[r²SCAN, from the optical spectrum] K8TaMo7O24 in Pm-3m: intraband plasma energy ħω_p = 4.55 eV